compound; symmetry; system; functional; result
orthorhombic Al3Co3TaTi; Pmm2; under 1.5 GPa; GGA-PBEsol; density of states within about 0.2 eV of the Fermi level 0.919 states/eV per atom
cubic CdFeCo2; Fm-3m; with the lattice vectors of Co2FeAl; GGA-PBE; "density of states within about 0.2 eV of the Fermi level 0.738 states/eV per atom; mean Fermi velocity 2.801 10⁵ m/s; spin polarisation near the Fermi level -48.56 %; shear modulus (Hill average) 69.53 GPa; Young's modulus (Hill average) 192.8 GPa; elastic constant C11 312.2 GPa"
Nb2Se5; P2/m; -; GGA-PBE; density of states within about 0.2 eV of the Fermi level 0.646 states/eV per atom
hexagonal Ni2AsBi; P-6m2; +0.75% biaxial strain parallel to (0001); GGA-PBE; "density of states within about 0.2 eV of the Fermi level 0.639 states/eV per atom; mean Fermi velocity 5.350 10⁵ m/s"